Relaxed structures from a DFT study of these cases:
- an O dangling bond (backed by one Si) with added F near the interface of SiO2 on Si(001) (model 3)
- an O dangling bond (backed by one Si) near the interface of SiO2 on Si(001) (model 3)

They can include metastable forms and reference structures, such as a clean host or a free molecule. Learned potentials proposed many of the starting structures, and made any amorphous part.

A periodic cell (FH5O69Si133, charge -1, net moment 1 μB), relaxed in HSE06:
208
Lattice="10.8886 0 0 0 10.8886 0 0.5359 0.1607 30.0152" pbc="T T T"
O 2.833 8.177 0.188
O 8.325 2.703 0.29
Si 4.419 4.102 0.622
Si 1.679 7.081 0.619
Si 3.951 9.301 0.646
Si 1.302 1.275 0.727
Si 7.258 1.555 0.798
Si 7.477 7.376 0.797
Si 9.168 9.103 0.753
Si 9.44 3.771 0.865
Si 2.846 5.401 1.862
Si 2.837 0.017 1.986
Si 8.331 5.513 2
Si 0.107 8.192 1.979
Si 5.595 8.199 1.965
Si 5.677 2.764 2.065
Si 8.315 10.835 2.114
Si 0.058 2.604 2.192
Si 4.233 1.376 3.34
Si 1.505 4.078 3.33
Si 4.236 6.753 3.28
Si 6.983 4.154 3.415
Si 9.728 6.785 3.394
Si 1.465 9.553 3.361
Si 6.855 9.558 3.425
Si 9.643 1.258 3.535
Si 2.862 8.141 4.648
Si 2.864 2.728 4.704
Si 0.176 5.423 4.745
Si 5.564 5.459 4.74
Si 8.289 8.158 4.704
Si 5.54 0.034 4.774
Si 8.298 2.728 4.768
Si 0.153 10.834 4.829
Si 1.509 1.366 6.101
Si 6.921 1.385 6.12
Si 4.213 4.085 6.089
Si 9.688 4.068 6.104
Si 1.528 6.805 6.076
Si 6.937 6.815 6.094
Si 4.181 9.509 6.071
Si 9.636 9.487 6.123
Si 8.303 5.431 7.434
Si 0.134 8.133 7.443
Si 5.562 8.176 7.444
Si 2.843 10.874 7.447
Si 0.141 2.707 7.471
Si 5.566 2.738 7.463
Si 2.865 5.447 7.457
Si 8.288 10.889 7.459
Si 4.201 1.363 8.789
Si 9.651 1.352 8.834
Si 1.505 4.073 8.813
Si 6.945 4.086 8.816
Si 4.22 6.811 8.829
Si 9.669 6.775 8.799
Si 1.472 9.515 8.804
Si 6.911 9.541 8.814
Si 8.285 8.142 10.119
Si 2.869 2.716 10.169
Si 8.285 2.721 10.195
Si 5.594 5.445 10.175
Si 11.023 5.416 10.161
Si 2.835 8.174 10.177
Si 5.544 10.921 10.159
Si 11.013 10.866 10.178
Si 1.511 1.344 11.514
Si 4.24 4.077 11.534
Si 9.669 4.08 11.545
Si 1.493 6.766 11.523
Si 6.957 6.806 11.53
Si 9.618 9.486 11.491
Si 4.182 9.578 11.522
Si 6.871 1.388 11.55
Si 10.948 8.083 12.834
Si 5.57 8.21 12.81
Si 8.206 10.827 12.808
Si 11.05 2.697 12.852
Si 2.903 5.44 12.887
Si 8.312 5.444 12.916
Si 2.841 10.914 12.944
Si 5.552 2.763 12.987
Si 9.591 1.302 14.06
Si 1.422 9.432 14.131
Si 1.55 4.045 14.215
Si 4.275 6.878 14.2
Si 6.955 4.154 14.339
Si 9.642 6.788 14.328
Si 6.872 9.511 14.252
Si 4.189 1.396 14.38
Si 10.864 10.741 15.389
Si 8.367 2.665 15.512
Si 2.812 8.165 15.51
Si 11.09 5.383 15.566
Si 8.221 8.169 15.647
Si 5.753 5.75 15.654
Si 5.566 10.885 15.673
Si 3.022 2.96 15.751
O 1.024 0.865 16.129
Si 10.094 3.646 16.755
Si 7.249 1.146 16.913
Si 4.2 4.612 16.858
Si 1.776 6.553 16.872
Si 3.997 9.609 16.895
Si 9.373 9.736 16.89
O 2.312 2.597 17.23
Si 0.794 2.009 17.256
Si 6.878 7.116 17.279
O 2.996 5.597 17.388
O 8.325 10.896 17.403
H 3.07 10.556 17.571
O 5.004 3.991 18.119
H 9.664 4.05 18.103
O 6.735 1.998 18.196
O 1.045 7.212 18.156
O 9.966 8.969 18.201
Si 5.33 8.508 18.433
O 11.143 1.269 18.574
Si 6.283 3.39 18.892
O 7.529 4.44 18.9
O 9.543 6.422 18.91
Si 10.6 7.661 18.937
Si 7.978 5.996 19.14
O 5.942 9.792 19.262
O 4.714 7.488 19.549
Si 10.876 1.249 20.176
O 5.812 3.095 20.38
O 11.023 8.115 20.417
O 9.276 1.135 20.508
O 0.595 2.604 20.743
O 7.749 6.292 20.723
O 0.658 10.752 20.698
O 4.666 0.772 20.777
Si 5.601 10.354 20.759
O 1.763 4.968 21.016
O 3.255 2.95 21.099
Si 4.478 7.609 21.176
Si 4.699 2.319 21.27
Si 10.925 9.419 21.372
O 7.01 10.791 21.401
O 3.008 7.138 21.535
O 4.819 9.171 21.536
Si 8.565 0.19 21.628
O 9.341 9.664 21.629
Si 1.753 3.198 21.744
O 5.574 6.73 21.971
Si 7.034 6.113 22.178
Si 2.259 5.84 22.344
O 6.989 4.558 22.64
F 1.81 1.956 22.803
O 5.289 2.47 22.773
O 0.781 9.169 22.764
O 1.27 4.322 22.862
O 8.738 0.898 23.062
O 3.606 5.25 23.086
O 1.422 6.724 23.446
O 7.779 6.945 23.357
Si 6.235 3.484 23.603
Si 0.723 8.06 23.933
O 10.077 7.747 24.287
O 7.272 2.57 24.445
Si 8.119 1.2 24.508
Si 3.973 5.112 24.621
O 5.374 4.308 24.692
Si 8.638 7.218 24.697
O 7.205 10.819 24.977
O 4.163 6.57 25.3
O 1.392 8.675 25.261
O 2.806 4.295 25.377
O 9.362 1.426 25.518
O 8.759 5.824 25.537
O 7.986 8.366 25.657
O 5.473 8.837 25.778
Si 6.922 9.55 25.946
H 2.894 10.603 25.926
O 0.798 2.682 26.146
Si 4.58 7.636 26.42
Si 2.185 9.427 26.435
Si 10.205 2.229 26.624
Si 2.075 3.567 26.584
O 9.398 3.599 26.988
Si 9.006 5.177 26.992
O 3.265 8.354 27.045
O 3.154 2.605 27.322
O 5.356 4.115 27.444
O 6.972 10.161 27.462
O 1.639 4.712 27.643
O 5.421 6.808 27.554
O 1.136 9.928 27.579
O 10.214 6.007 27.718
O 5.393 1.418 27.776
O 7.644 5.352 27.845
O 10.397 1.176 27.86
Si 4.592 2.801 28.01
Si 6.058 5.425 28.102
Si 6.179 0.207 28.512
Si 0.601 5.494 28.575
Si 11.059 10.758 28.565
O 9.948 9.746 29.201
O 1.406 6.69 29.316
O 5.13 10.17 29.336
H 7.725 7.281 29.384
O 7.225 0.908 29.521
O 4.42 3.109 29.6
O 10.913 4.458 29.668
O 5.796 5.337 29.715
H 2.392 2.383 29.776
O 0.976 0.341 29.887

A periodic cell (FH5O69Si133, charge -2), relaxed in HSE06:
208
Lattice="10.8886 0 0 0 10.8886 0 0.5359 0.1607 30.0152" pbc="T T T"
O 2.84 8.183 0.198
O 8.324 2.712 0.3
Si 4.436 4.107 0.607
Si 1.686 7.084 0.617
Si 3.959 9.308 0.645
Si 1.309 1.278 0.713
Si 9.18 9.116 0.746
Si 7.26 1.562 0.805
Si 7.486 7.384 0.794
Si 9.44 3.779 0.874
Si 2.856 5.401 1.854
Si 2.839 0.024 1.985
Si 8.33 5.521 2.009
Si 0.113 8.197 1.978
Si 5.601 8.203 1.965
Si 5.679 2.772 2.07
Si 8.32 10.84 2.117
Si 0.058 2.598 2.188
Si 4.235 1.381 3.342
Si 1.508 4.076 3.323
Si 4.239 6.755 3.278
Si 6.983 4.161 3.422
Si 9.731 6.792 3.397
Si 1.468 9.558 3.362
Si 6.86 9.561 3.427
Si 9.644 1.261 3.541
Si 2.864 8.144 4.648
Si 2.863 2.731 4.707
Si 0.18 5.423 4.743
Si 5.563 5.464 4.746
Si 8.291 8.162 4.71
Si 5.542 0.037 4.776
Si 8.298 2.733 4.773
Si 0.154 10.836 4.833
Si 1.508 1.37 6.106
Si 6.92 1.388 6.125
Si 4.211 4.088 6.094
Si 9.689 4.071 6.108
Si 1.529 6.806 6.078
Si 6.936 6.818 6.099
Si 4.182 9.512 6.074
Si 9.636 9.49 6.129
Si 8.302 5.433 7.44
Si 0.134 8.133 7.448
Si 0.14 2.709 7.477
Si 5.563 2.74 7.469
Si 2.863 5.449 7.463
Si 5.561 8.179 7.45
Si 2.841 10.875 7.451
Si 8.287 10.892 7.466
Si 4.197 1.365 8.795
Si 9.648 1.356 8.842
Si 1.502 4.076 8.82
Si 6.943 4.088 8.823
Si 4.217 6.813 8.836
Si 9.667 6.777 8.805
Si 1.47 9.515 8.81
Si 6.908 9.544 8.821
Si 8.282 8.143 10.127
Si 2.865 2.717 10.178
Si 8.28 2.722 10.204
Si 5.59 5.446 10.185
Si 11.019 5.417 10.17
Si 2.831 8.174 10.186
Si 5.537 10.922 10.165
Si 11.009 10.867 10.186
Si 1.505 1.346 11.524
Si 4.235 4.078 11.545
Si 1.488 6.766 11.534
Si 6.953 6.809 11.54
Si 9.613 9.487 11.501
Si 4.178 9.579 11.531
Si 6.862 1.389 11.556
Si 9.664 4.082 11.555
Si 10.943 8.084 12.845
Si 5.565 8.212 12.821
Si 8.192 10.826 12.814
Si 11.04 2.695 12.866
Si 2.895 5.437 12.9
Si 8.307 5.446 12.928
Si 5.547 2.762 12.998
Si 2.836 10.915 12.954
Si 9.573 1.3 14.068
Si 1.417 9.432 14.142
Si 1.541 4.042 14.231
Si 4.272 6.876 14.209
Si 6.951 4.152 14.35
Si 9.634 6.792 14.342
Si 6.865 9.513 14.268
Si 4.181 1.396 14.393
Si 10.856 10.748 15.396
Si 8.363 2.668 15.531
Si 2.811 8.165 15.517
Si 11.081 5.385 15.58
Si 5.75 5.747 15.661
Si 8.217 8.175 15.665
Si 5.557 10.887 15.691
Si 3.009 2.954 15.771
O 1.014 0.911 16.078
Si 10.091 3.65 16.779
Si 7.236 1.156 16.939
Si 4.193 4.61 16.867
Si 1.769 6.558 16.883
Si 3.997 9.599 16.912
Si 9.371 9.747 16.913
O 2.303 2.582 17.243
Si 0.78 1.996 17.272
Si 6.878 7.103 17.294
O 2.993 5.603 17.374
O 8.311 10.9 17.404
H 3.056 10.547 17.565
O 5.012 3.991 18.107
H 9.634 4.062 18.112
O 1.035 7.242 18.141
O 6.728 2.004 18.219
O 9.947 8.966 18.211
O 11.09 1.18 18.52
Si 5.316 8.479 18.459
Si 6.261 3.391 18.931
O 7.513 4.439 18.934
O 9.548 6.427 18.917
Si 10.603 7.67 18.961
Si 7.989 5.988 19.167
O 5.952 9.758 19.263
O 4.685 7.457 19.544
Si 10.873 1.284 20.153
O 5.749 3.104 20.397
O 11.039 8.148 20.419
O 9.272 1.123 20.504
O 0.54 2.723 20.519
O 7.77 6.303 20.738
O 0.673 10.785 20.67
O 4.728 0.744 20.785
Si 5.617 10.304 20.778
O 1.908 4.884 20.873
O 3.192 2.784 21.195
Si 4.41 7.562 21.189
Si 4.662 2.284 21.309
Si 10.98 9.458 21.381
O 7.043 10.696 21.41
O 4.8 9.132 21.524
Si 8.583 0.178 21.634
O 2.959 7.105 21.551
Si 1.649 3.307 21.671
O 9.399 9.68 21.678
O 5.572 6.72 21.946
Si 7.022 6.116 22.183
Si 2.174 5.653 22.308
F 1.407 1.891 22.564
O 7.003 4.557 22.637
O 5.326 2.446 22.79
O 0.848 9.188 22.761
O 1.379 4.252 22.988
O 8.706 0.924 23.054
O 3.633 5.281 23.073
O 1.347 6.669 23.371
O 7.759 6.953 23.366
Si 6.241 3.492 23.606
Si 0.741 8.021 23.878
O 10.068 7.813 24.249
Si 8.123 1.226 24.507
O 7.284 2.599 24.477
Si 3.988 5.141 24.59
O 5.393 4.329 24.693
Si 8.654 7.245 24.676
O 7.216 10.844 25.001
O 1.411 8.589 25.244
O 4.207 6.6 25.284
O 2.87 4.352 25.444
O 9.378 1.436 25.512
O 8.797 5.855 25.528
O 7.994 8.376 25.662
O 5.485 8.87 25.808
H 2.864 10.575 25.871
Si 6.941 9.565 25.951
O 0.828 2.687 26.141
Si 4.594 7.65 26.415
Si 2.176 9.391 26.393
Si 10.231 2.243 26.6
Si 2.098 3.581 26.577
O 9.427 3.615 26.98
Si 9.026 5.192 26.972
O 3.276 8.362 27.05
O 3.162 2.602 27.332
O 5.378 4.112 27.448
O 1.124 9.909 27.541
O 7.002 10.164 27.481
O 5.428 6.817 27.562
O 1.64 4.689 27.675
O 10.222 6.018 27.73
O 10.416 1.189 27.847
O 5.407 1.418 27.777
O 7.659 5.362 27.829
Si 4.604 2.803 28
Si 6.075 5.432 28.086
Si 6.193 0.209 28.511
Si 11.078 10.763 28.531
Si 0.606 5.497 28.578
O 9.965 9.768 29.203
O 1.413 6.697 29.319
O 5.141 10.176 29.342
H 7.735 7.28 29.385
O 7.225 0.912 29.537
O 4.44 3.106 29.598
O 10.915 4.484 29.695
O 5.819 5.338 29.709
O 1.022 0.341 29.846
H 2.408 2.415 29.797
